Calculated properties

Y2AgAuTe (P-6m2), at a pressure of 3 GPa
functional: DFT (PBEsol)
a-axis length: 4.499 Å
unit cell dimension c: 7.022 Å
mass per unit volume: 8.233 g/cm^3
average distance from each atom to its closest neighbor: 2.911 Å
shortest Te–neighbor distance in the first coordination shell: 3.181 Å
largest Te–ligand distance in the first coordination shell: 3.511 Å

Cu3N (Pm-3m), uniaxial [111] strain of +1.5%
functional: HSE06 hybrid DFT
computed electronic band gap: 0.94 eV
lab value: unstrained Cu3N (Pm-3m): band gap = 1.75 eV

LiRhF4 (Cmmm), +1.2% uniaxial strain along [010]
functional: DFT (PBEsol)
volume: 11.5 Å^3/atom

thortveitite (Sc2Si2O7) (C2/m), -0.5% uniaxial strain along [001]
functional: r2SCAN meta-GGA
remark: without LO-TO splitting
highest Γ-point phonon frequency: 1162 cm^-1

half-Heusler ScPtSb
functional: TM
computed direct gap Eg,dir: 1.129 eV

CdInPSe (R3m), uniaxial [0001] strain of -1.5%
functional: r2SCAN meta-GGA
volume: 27.0 Å^3/atom

AgGaTe2 (R3m), on the lattice of AgInTe2
functional: DFT (PBEsol)
softest optical mode frequency at q = 0 (negative if unstable): 36.73 cm^-1

Cu2HgTiSSe3 (Cm), +3% shear, axes [001] and [010]
functional: SevenNet-l3i5+D3(BJ) (machine-learned potential)
E_strain: 0.731 meV atom⁻¹
shear stress σs: 0.347 GPa

CaLa2Pd3 (P4/mmm)
functional: HISS
computed electronic band gap: 0.00 eV

CdAg2ZrS4 (I-4)
functional: OFR2
computed direct gap Eg,dir: 2.010 eV

Sr2H4SeS3 (Cm)
functional: PBE0
computed electronic band gap: 5.04 eV

zincblende SiGe, +2.4% biaxial (110) strain at constant perpendicular cell length
functional: TPSSh
computed direct gap Eg,dir: 2.016 eV
E_strain: 5.500 meV atom⁻¹
average in-plane stress (σxx + σyy)/2 (tensile > 0): 4.781 GPa

AgLu2AsSe2 (I-4m2), on the lattice of AgIn2AsSe2
functional: HSE06 hybrid DFT
computed direct gap Eg,dir: 2.521 eV

NaTlSe2 (R3m)
functional: PET-OMat-S (machine-learned potential)
remark: without LO-TO splitting
highest Γ-point phonon frequency: 154 cm^-1

CdZn4O5 (R3m)
functional: PET-OMAD-S (machine-learned potential)
volume: 12.6 Å^3/atom

TaAu2 (P6/mmm)
functional: PET-OMAD-S (machine-learned potential)
bulk modulus: 213 GPa